Simulation summary

1. Ag4TiS5 (I4): DFT-r2SCAN electron effective mass 0.58 mₑ
2. K2CdBe2S4 (C2/m): DFT-HSE06 calculated band gap 3.4 eV
3. Ba4TeSe2S (Imma): r2SCAN+rVV10 modulus of rigidity (G) 22.7 GPa, tensile modulus 57.1 GPa, Poisson's ratio σ 0.26, mass per unit volume 4.86 g/cm³, bulk modulus (K) 39.3 GPa, universal anisotropy index A^U 1.2
4. Tl3MnIn3I8 (R-3m): r2SCAN+U+rVV10 largest magnetic moment from the spin density integrated over an atomic sphere 4.66 μB
5. Li3PdSc3O8 (R-3m): r2SCAN + SOC spin-orbit-induced spin splitting in the valence band 0.00 meV, VB spin-splitting coefficient α 0.00 eV Å, spin-splitting energy ΔE (CB) 0.00 meV, spin-splitting coefficient α_CB 0.00 eV Å
6. Ca2Pd4InSb3 (P-4m2): DFT-r2SCAN second-order elastic constant C11 110 GPa, second-order elastic constant C12 55.9 GPa, second-order elastic constant C13 80.6 GPa, second-order elastic constant C33 128 GPa, second-order elastic constant C44 15.3 GPa, second-order elastic constant C66 21.8 GPa
7. Nb5Al2Sb (I4/mcm): DFT-r2SCAN V/N 18 A^3/atom
8. Sc4RuPd2Sn (R-3m), 119Sn Mössbauer spectrum: DFT-r2SCAN δ(Sn) relative to CaSnO3 or SnO2 1.90 mm/s, tin quadrupole splitting Δ 0.01 mm/s, principal component of the electric field gradient at the tin site -0.086 ×10²¹ V/m², asymmetry parameter of the electric field gradient at Sn 0.00
9. C13H10Br2FNO (P-1): r2SCAN+rVV10 band-gap shift per unit pressure 19.4 meV/GPa, calculated band-gap deformation potential dE_g/d ln V -0.24 eV, calculated dE_g^dir/d ln V -0.39 eV, bulk modulus (K) 12.1 GPa
10. ScHfTi (Cmcm): DFT-r2SCAN average interband dielectric loss factor ε″ over the 800–2500 nm band 35
11. Ba3La3YTe8 (R-3m): r2SCAN+rVV10 C_abs/V of a small sphere in water (400–700 nm) 3.6 μm²/μm³, C_abs/V of a small sphere in water (700–1350 nm) 6.8 μm²/μm³
12. Sr2MgZn3 (Fmmm): DFT-r2SCAN ρ × λ (worst axis) 16.3 ×10⁻¹⁶ Ω m²